At the r²SCAN level, Rb2(H6TeO6)(SO4) (space group P21/c) shows a nearest neighbours (H–O) of 0.99 Å, a nearest neighbours (S–O) of 1.48 Å, a nearest neighbours (Te–O) of 1.92 Å and a nearest neighbours (Rb–O) of 2.91 Å.
At the r²SCAN+rVV10 level, Rb3Ce2CdS6 (space group C2/m) shows a nearest neighbours (Ce–S) of 2.79 Å, a nearest neighbours (Cd–S) of 2.80 Å and a nearest neighbours (Rb–S) of 3.30 Å.
According to r²SCAN, Sr2PdGa10 (space group I4/mmm) has a nearest neighbours (Ga–Ga) of 2.50 Å, a nearest neighbours (Pd–Ga) of 2.58 Å and a nearest neighbours (Sr–Ga) of 3.33 Å.
At the r²SCAN level, Y4Cu6MnS10 (space group P-1) shows a nearest neighbours (Cu–S) of 2.25 Å, a nearest neighbours (Mn–S) of 2.53 Å and a nearest neighbours (Y–S) of 2.75 Å.
According to r²SCAN, AgPdO2 (space group I4122) has a nearest neighbours (Pd–O) of 2.03 Å and a nearest neighbours (Ag–O) of 2.13 Å.
At the r²SCAN level, BaTiSeS2 (space group P4/mmm) shows a nearest neighbours (Ti–S) of 2.40 Å, a nearest neighbours (Ti–Se) of 2.55 Å and a nearest neighbours (Ba–Se) of 3.40 Å.
According to r²SCAN, olivine LiInGeO4 has a nearest neighbours (Ge–O) of 1.73 Å, a nearest neighbours (In–O) of 2.12 Å and a nearest neighbours (Li–O) of 2.12 Å.
According to r²SCAN+rVV10, CsNaCeCl6 (space group P-31c) has a nearest neighbours (Ce–Cl) of 2.63 Å, a nearest neighbours (Na–Cl) of 2.77 Å and a nearest neighbours (Cs–Cl) of 3.43 Å.
At the r²SCAN level, Mn3N2 (space group R-3c) shows a nearest neighbours (Mn–N) of 2.01 Å.
At the r²SCAN level, La2NiIr4Sb3 (space group P-4m2) shows a nearest neighbours (Ir–Sb) of 2.56 Å, a nearest neighbours (Ni–Ir) of 2.57 Å and a nearest neighbours (La–Ir) of 3.32 Å.
According to r²SCAN+rVV10, SrGa2Te2Se2 (space group Cccm) has a nearest neighbours (Ga–Se) of 2.42 Å, a nearest neighbours (Ga–Te) of 2.63 Å and a nearest neighbours (Sr–Se) of 3.35 Å.
At the r²SCAN+rVV10 level, (NH4)2CO3·H2O (space group Pnma) shows a nearest neighbours (H–O) of 0.98 Å, a nearest neighbours (H–N) of 1.04 Å and a nearest neighbours (C–O) of 1.29 Å.